DFT results

At the ωB97M-V/SMD//B3LYP-D4 with 12 explicit outer waters level, the ligand exchange reaction [PtCl2(OH)4]²⁻ + Cl⁻ + H⁺ → [PtCl3(OH)3]²⁻ + H2O in water (remark: not checked against measurements, and ωB97M-V/SMD's mean absolute error on binding constants is 1.8 log units) shows a log K at 25 °C of 5.7 and a standard Gibbs free energy of reaction at 25 °C of -32.3 kJ/mol. At the ωB97M-V/SMD//B3LYP-D4 with 12 explicit outer waters plus a DLPNO-CCSD(T) correction found without them level, the aqueous-phase conversion of [TeCl2(OH)2(H2O)] to [TeCl3(OH)(H2O)] with uptake of Cl⁻ and H⁺ and release of H2O (remark: not checked against measurements, and ωB97M-V/SMD's mean absolute error on binding constants is 1.8 log units) shows a log K at 25 °C of -2.1. At the LC-ωPBE-D3(BJ)/SMD//B3LYP-D4 with no outer waters level, the aqueous equilibrium [Sn(OH)4(H2O)2] + H3PO4 ⇌ [Sn(H2PO4)(OH)3(H2O)2] + H2O (ligand, in any protonation state: phosphate) (remark: not checked against measurements, and ωB97M-V/SMD's mean absolute error on binding constants is 8.1 log units) shows a log K at 25 °C of 8.0. According to DLPNO-CCSD(T)/CBS//B3LYP-D4 plus ωB97M-V/SMD solvation with no outer waters, the equilibrium in water between reactants [B(OH)4]⁻ + C2H5NO2 and products [B(C2H4NO2)(OH)3]⁻ + H2O (ligand, in any protonation state: glycinate) (remark: not checked against measurements, and ωB97M-V/SMD's mean absolute error on binding constants is 8.1 log units) has a log K at 25 °C of 0.8. According to ωB97M-V/SMD//B3LYP-D4 with 12 explicit outer waters, the equilibrium in water between reactants [Si(C2H3O2)(OH)4]⁻ + C2H4O2 and products [Si(C2H3O2)2(OH)3]⁻ + H2O (ligand, in any protonation state: acetate) (remark: not checked against measurements, and ωB97M-V/SMD's mean absolute error on binding constants is 1.8 log units) has a log K at 25 °C of 1.9 and a standard Gibbs free energy of reaction at 25 °C of -10.9 kJ/mol. At the PBE0-D3(BJ)/SMD//B3LYP-D4 with no outer waters level, the aqueous equilibrium [WO(O2)(OH)2(H2O)2] + H2O2 ⇌ [WO(O2)2(H2O)2] + 2 H2O (ligand, in any protonation state: peroxide) (remark: not checked against measurements, and ωB97M-V/SMD's mean absolute error on binding constants is 8.1 log units) shows a log K at 25 °C of 3.0. According to ωB97M-V/C-PCM//B3LYP-D4 with no outer waters, the solution-phase reaction H3PO4 + [Hf(OH)6]²⁻ → H2O + [Hf(HPO4)(OH)4(H2O)]²⁻ (solvent: water) (ligand, in any protonation state: phosphate) (remark: not checked against measurements, and ωB97M-V/SMD's mean absolute error on binding constants is 8.1 log units) has a log K at 25 °C of 24.0. At the r²SCAN-D4/SMD//B3LYP-D4 with no outer waters and a literature proton hydration energy level, the ligand exchange reaction [Pt(OH)6]²⁻ + Cl⁻ + H⁺ → [PtCl(OH)5]²⁻ + H2O in water (remark: not checked against measurements, and ωB97M-V/SMD's mean absolute error on binding constants is 8.1 log units) shows a log K at 25 °C of 16.5. At the LC-ωPBE-D3(BJ)/SMD//B3LYP-D4 with no outer waters and a literature proton hydration energy level, the aqueous-phase conversion of [ZrCl(OH)3(H2O)2] to [ZrCl2(OH)2(H2O)2] with uptake of Cl⁻ and H⁺ and release of H2O (remark: not checked against measurements, and ωB97M-V/SMD's mean absolute error on binding constants is 8.1 log units) shows a log K at 25 °C of 9.6. At the ωB97M-V/SMD//B3LYP-D4 with 12 explicit outer waters plus a DLPNO-CCSD(T) correction found without them level, the conversion of [MoOF3(OH)(H2O)] to [MoOF4(H2O)] in water with uptake of HF and release of H2O (remark: not checked against measurements, and ωB97M-V/SMD's mean absolute error on binding constants is 1.8 log units; a species often fell apart among outer waters) shows a log K at 25 °C of -3.8. At the r²SCAN-D4/SMD//B3LYP-D4 with 12 explicit outer waters level, the aqueous equilibrium [HfF5(OH)]²⁻ + HF ⇌ [HfF6]²⁻ + H2O (remark: not checked against measurements, and ωB97M-V/SMD's mean absolute error on binding constants is 1.8 log units) shows a log K at 25 °C of 5.5. At the ωB97M-V/SMD//B3LYP-D4 with no outer waters level, the aqueous equilibrium [Zr(OH)4(H2O)2] + C10H16N2O8 ⇌ [Zr(C10H12N2O8)(H2O)2] + 4 H2O (ligand, in any protonation state: ethylenediaminetetraacetate) (remark: not checked against measurements, and ωB97M-V/SMD's mean absolute error on binding constants is 8.1 log units) shows a log K at 25 °C of 35.8 and a standard Gibbs free energy of reaction at 25 °C of -204.5 kJ/mol. At the PBE0-D3(BJ)/SMD//B3LYP-D4 with no outer waters level, Ti(OH)4(H2O)2 + C3H4O4 = TiO(C3H2O4)(H2O)3 + 2 H2O (aqueous) (ligand, in any protonation state: malonate) (remark: not checked against measurements, and ωB97M-V/SMD's mean absolute error on binding constants is 8.1 log units) shows a log K at 25 °C of 8.6. According to PBE0-D3(BJ)/SMD//B3LYP-D4 with no outer waters and a literature proton hydration energy, the aqueous equilibrium [SbCl(OH)2] + Cl⁻ + H⁺ ⇌ [SbCl2(OH)(H2O)] (remark: not checked against measurements, and ωB97M-V/SMD's mean absolute error on binding constants is 8.1 log units) has a log K at 25 °C of 8.7. At the r²SCAN-D4/SMD//B3LYP-D4 with no outer waters level, the aqueous equilibrium [TaO(OH)4(H2O)]⁻ + C3H4O4 ⇌ [TaO(C3H2O4)(OH)2(H2O)]⁻ + 2 H2O (ligand, in any protonation state: malonate) (remark: not checked against measurements, and ωB97M-V/SMD's mean absolute error on binding constants is 8.1 log units) shows a log K at 25 °C of 12.4. At the r²SCAN-D4/SMD//B3LYP-D4 with 12 explicit outer waters level, the aqueous equilibrium [Zr(OH)2(H2O)6]²⁺ + H2O2 ⇌ [Zr(O2)(H2O)6]²⁺ + 2 H2O (ligand, in any protonation state: peroxide) (remark: not checked against measurements, and ωB97M-V/SMD's mean absolute error on binding constants is 1.8 log units) shows a log K at 25 °C of 6.7. At the ωB97M-V/SMD//B3LYP-D4 with 12 explicit outer waters level, the aqueous equilibrium [RuO2F2(H2O)2] + HF ⇌ [RuOF3(OH)(H2O)] + H2O (remark: not checked against measurements, and ωB97M-V/SMD's mean absolute error on binding constants is 1.8 log units; a closed shell was kept, though an open one is lower) shows a log K at 25 °C of -12.0 and a standard Gibbs free energy of reaction at 25 °C of 68.4 kJ/mol. According to ωB97M-V/SMD//B3LYP-D4 with no outer waters, the aqueous equilibrium [MoO3(OH)]⁻ + C6H5NO2 ⇌ [MoO3(C6H4NO2)(H2O)]⁻ (ligand, in any protonation state: picolinate) (remark: not checked against measurements, and ωB97M-V/SMD's mean absolute error on binding constants is 8.1 log units) has a log K at 25 °C of 1.2 and a standard Gibbs free energy of reaction at 25 °C of -7.0 kJ/mol. At the ωB97M-V/SMD//B3LYP-D4 with 12 explicit outer waters plus a DLPNO-CCSD(T) correction found without them level, the aqueous equilibrium [Ti(OH)4(H2O)2] + NH2OH ⇌ [Ti(NH2O)(OH)3(H2O)] + 2 H2O (ligand, in any protonation state: hydroxylamine) (remark: not checked against measurements, and ωB97M-V/SMD's mean absolute error on binding constants is 1.8 log units) shows a log K at 25 °C of 6.5. According to r²SCAN-D4/SMD//B3LYP-D4 with 12 explicit outer waters, the reaction [Ti(OH)4(H2O)2] + H2NSO3⁻ + H⁺ ⇌ [Ti(H2NSO3)(OH)3(H2O)2] + H2O in aqueous solution (ligand, in any protonation state: sulfamate) (remark: not checked against measurements, and ωB97M-V/SMD's mean absolute error on binding constants is 1.8 log units) has a log K at 25 °C of 5.3. According to PBE0-D3(BJ)/SMD//B3LYP-D4 with 12 explicit outer waters, the equilibrium in water between reactants [SiO(OH)3]⁻ + C2H2O4 and products [Si(C2O4)(OH)3]⁻ + H2O (ligand, in any protonation state: oxalate) (remark: not checked against measurements, and ωB97M-V/SMD's mean absolute error on binding constants is 1.8 log units) has a log K at 25 °C of 2.6. At the LC-ωPBE-D3(BJ)/SMD//B3LYP-D4 with no outer waters and a literature proton hydration energy level, the aqueous-phase conversion of [TaO(OH)3(H2O)2] to [TaBr(OH)4(H2O)] with uptake of Br⁻ and H⁺ and release of H2O (remark: not checked against measurements, and ωB97M-V/SMD's mean absolute error on binding constants is 8.1 log units) shows a log K at 25 °C of 7.3. At the r²SCAN-D4/SMD//B3LYP-D4 with no outer waters level, the conversion of [WO(OH)3(H2O)2] to [WOF(OH)2(H2O)2] in water with uptake of HF and release of H2O (remark: not checked against measurements, and ωB97M-V/SMD's mean absolute error on binding constants is 8.1 log units) shows a log K at 25 °C of 8.2. At the PBE0-D3(BJ)/SMD//B3LYP-D4 with no outer waters and a literature proton hydration energy level, the reaction [TaO(OH)3(H2O)2] + C2F3O2⁻ + H⁺ ⇌ [Ta(C2F3O2)(OH)4(H2O)] + H2O in aqueous solution (ligand, in any protonation state: trifluoroacetate) (remark: not checked against measurements, and ωB97M-V/SMD's mean absolute error on binding constants is 8.1 log units) shows a log K at 25 °C of 7.3. According to ωB97M-V/SMD//B3LYP-D4 with 12 explicit outer waters, the aqueous equilibrium [Hf(OH)4(H2O)2] + NO3⁻ + H⁺ ⇌ [Hf(NO3)(OH)3(H2O)3] (ligand, in any protonation state: nitrate) (remark: not checked against measurements, and ωB97M-V/SMD's mean absolute error on binding constants is 1.8 log units) has a log K at 25 °C of 4.6 and a standard Gibbs free energy of reaction at 25 °C of -26.3 kJ/mol. According to ωB97M-V/C-PCM//B3LYP-D4 with no outer waters and a literature proton hydration energy, the ligand exchange reaction [HfCl3(OH)3]²⁻ + Cl⁻ + H⁺ → [HfCl4(OH)2]²⁻ + H2O in water (remark: not checked against measurements, and ωB97M-V/SMD's mean absolute error on binding constants is 8.1 log units) has a log K at 25 °C of 5.5. According to r²SCAN-D4/SMD//B3LYP-D4 with 12 explicit outer waters, Sn(OH)4(H2O)2 + C2H8O7P2 = Sn(C2H6O7P2)(OH)2(H2O)2 + 2 H2O (aqueous) (ligand, in any protonation state: 1-hydroxyethane-1,1-diphosphonate) (remark: not checked against measurements, and ωB97M-V/SMD's mean absolute error on binding constants is 1.8 log units) has a log K at 25 °C of 3.9. According to ωB97M-V/SMD//B3LYP-D4 with 12 explicit outer waters, the reaction [WO3(O2)]²⁻ + H2O2 ⇌ [WO(O2)2(OH)2]²⁻ in aqueous solution (ligand, in any protonation state: peroxide) (remark: not checked against measurements, and ωB97M-V/SMD's mean absolute error on binding constants is 1.8 log units) has a log K at 25 °C of 3.7 and a standard Gibbs free energy of reaction at 25 °C of -21.0 kJ/mol. At the ωB97M-V/SMD//B3LYP-D4 with 12 explicit outer waters level, the aqueous equilibrium [PtCl4(OH)2]²⁻ + Cl⁻ + H⁺ ⇌ [PtCl5(OH)]²⁻ + H2O (remark: not checked against measurements, and ωB97M-V/SMD's mean absolute error on binding constants is 1.8 log units) shows a log K at 25 °C of 3.5 and a standard Gibbs free energy of reaction at 25 °C of -19.9 kJ/mol. At the ωB97M-V/C-PCM//B3LYP-D4 with no outer waters level, the aqueous equilibrium [MoO2(OH)2(H2O)] + C6H6O ⇌ [MoO2(C6H5O)(OH)(H2O)2] (ligand, in any protonation state: phenolate) (remark: not checked against measurements, and ωB97M-V/SMD's mean absolute error on binding constants is 8.1 log units) shows a log K at 25 °C of -2.7. According to r²SCAN-D4/SMD//B3LYP-D4 with 12 explicit outer waters, the equilibrium in water between reactants [TaF4(OH)2]⁻ + HF and products [TaF5(OH)]⁻ + H2O (remark: not checked against measurements, and ωB97M-V/SMD's mean absolute error on binding constants is 1.8 log units) has a log K at 25 °C of 2.7. According to r²SCAN-D4/SMD//B3LYP-D4 with no outer waters, the aqueous equilibrium [TiO(H2O)5]²⁺ + C2H4O2 ⇌ [TiO(C2H4O2)(H2O)4]²⁺ + H2O (ligand, in any protonation state: acetate) (remark: not checked against measurements, and ωB97M-V/SMD's mean absolute error on binding constants is 8.1 log units) has a log K at 25 °C of -2.7.